First-principles data

| Formula | Symmetry | System | Method | Remark | Result | lab value |
|---|---|---|---|---|---|---|
| rhombohedral InGaAsBi | R3m, #160 | - | DFT (PBEsol) | - | formation energy -0.1 eV per atom | - |
| orthorhombic TiSiO<sub>4</sub> | Cmmm, #65 | neutral vacant Si site (VSi), 24 atoms per supercell | HSE06 hybrid DFT | - | computed widest band gap in the vicinity of the Fermi level 1.725 eV; computed ε(lowest unoccupied) − ε(highest occupied) 0.466 eV; total magnetic moment per cell 4 μB; highest spin moment of any atom 0.911 μB | - |
| monoclinic HfO<sub>2</sub> (0 0 1) surface | P2<sub>1</sub>/c, #14 | film 7.9 angstroms in thickness | r2SCAN meta-GGA | - | surface energy 1.6 J m-2 | - |
| 4H-ZnS (11-20) surface | P6<sub>3</sub>mc, #186 | film 5.7 angstroms in thickness | DFT-LDA | - | ionization potential 6.2 eV | ZnS (phase not stated): ionisation energy 7.5 eV (photothreshold) |
| MgSn3O4 | P21/m | neutral O vacancy (site 1 of 4), 32-atom cell, from the pure elements | SevenNet-0+D3(BJ) (machine-learned potential) | - | formation energy E<sub>f</sub> 3.6 eV | - |
| monoclinic BiSbO4 | C2/c | Pb substituting for Bi, 16.7% Pb | HSE06@PBE | - | computed widest band gap in the vicinity of the Fermi level 2.406 eV; computed ε(lowest unoccupied) − ε(highest occupied) 0.889 eV; total magnetic moment per cell 1 μB; highest spin moment of any atom 0.189 μB | - |
| tetragonal Nb<sub>4</sub>CN<sub>2</sub> | I-4m2, #119 | O on the N site (ON) (site 2 of 2), site fraction 1/10 | DFT (PBEsol) | - | length of lattice vector a 4.381 angstrom; unit-cell edge length c 8.682 angstrom; mean dopant-site bond length (CN = 6) 2.232 angstrom; ΔV<sub>atom</sub>/V<sub>atom</sub> -0.066 % | - |
| monoclinic W<sub>2</sub>MoS<sub>3</sub>Se<sub>3</sub> | Cm, #8 | free-standing 2D crystal, 1L | PET-OMat-S+D3(BJ) (machine-learned potential) | - | cleavage energy 0.5 J m-2 | - |
| V<sub>2</sub>MoO<sub>8</sub> | - | free-standing 2D crystal | r²SCAN+D3(BJ) | - | hole eff. mass (directional harmonic avg.) 5.747 m_0 | - |
| tetragonal WMnAs | P4/nmm, #129 | - | DFT (PBE) | without LO-TO splitting | ω<sub>max</sub>(Γ) 311 1/cm | - |
| MoSi7C8 | R3m | - | PET-OMAD-S (machine-learned potential) | - | G<sub>Hill</sub> 139.9 GPa; E<sub>Hill</sub> 344.6 GPa; c<sub>11</sub> 422.0 GPa; c<sub>12</sub> 116.5 GPa; c<sub>13</sub> 88.81 GPa; c<sub>33</sub> 493.3 GPa | - |
| Ta5Ge3 | I4/mcm | As substituting for Ge (10-fold site), 8.33% As | DFT (PBEsol) | - | density of states within about 0.4 eV of the Fermi energy 0.405 states/eV per atom | - |